Computed values

cubic perovskite NbSrO3 by r2SCAN -> mean Bader charge (Sr) 1.63 e, mean Bader charge (Nb) 2.48 e, mean Bader charge (O) -1.37 e
La4S3 in R-3m by r2SCAN+rVV10 -> interband ε2 (3 eV) 4.8, interband ε2 (5 eV) 4.5
PuAg2SrF8 in Pmmm, #47 by r2SCAN+U -> energy above hull 26 meV/atom, density 6.26 g/cm³
Cs5TlCl6 in C2/m by r2SCAN+rVV10 -> electron density of states mass 2.2 m_e, effective density of conduction states at 300 K 8.3e+19 per cm³, distance to the next conduction band 0.08 eV, hole mass 7.9 m_e, hole density of states mass 12 m_e, effective density of valence states at 300 K 1e+21 per cm³
SnP in P4/mmm by r2SCAN -> mean interband ε2 from 800 to 2500 nm 12
Y4GeSe2S in P2/m, #10 by r2SCAN -> plasma frequency 4.14 eV, rms Fermi velocity 6.89 ×10⁵ m/s, resistivity times mean free path 20.6 ×10⁻¹⁶ Ω m², lowest plasma frequency 3.68 eV, highest plasma frequency 4.53 eV, resistivity times mean free path along best axis 18.0 ×10⁻¹⁶ Ω m²
GaNa3P2 in Ibam, #72 by r2SCAN shifted to the HSE06 gap -> refractive index at 589 nm (along a) 3.18, refractive index at 589 nm (along b) 3.16, refractive index at 589 nm (along c) 3.35
In2K3As3 in Cmce, #64 by r2SCAN+rVV10 shifted to the HSE06 gap -> theoretical onset above band gap 0.15 eV, onset of direct absorption at 10 per μm 2.16 eV, direct absorption at 589 nm 9.6 per μm, efficiency of an ideal solar cell 0.5 μm thick by direct absorption 28.2 %
CuCaSr in Immm, #71 by r2SCAN -> field gradient Vzz (Sr) -2.37 ×10²¹ V/m², field gradient's asymmetry (Sr) 0.44, quadrupole coupling size (Sr) 17.5 MHz, highest NQR line (Sr) 2.86 MHz, field gradient Vzz (Ca) 1.12 ×10²¹ V/m², field gradient's asymmetry (Ca) 0.37
Cd2VO7P in Cm, #8 by r2SCAN -> volume 13.2 Å³/atom
Sr4SbAsI2 in P2/m by r2SCAN+rVV10 -> distance to the next valence band 0.09 eV
RbTa(PO4)2 in P-3 by r2SCAN shifted to the HSE06 gap -> onset of direct absorption at 1 per μm 5.44 eV, theoretical onset above band gap 0.06 eV, onset of direct absorption at 10 per μm 5.50 eV, direct absorption at 589 nm 0.00 per μm, efficiency of an ideal solar cell 0.5 μm thick by direct absorption 0.0 %